Task: estimate the TASK result for NaLaO2 in R3m.
Answer: orientationally averaged effective hole mass (harmonic average) 1.652 mₑ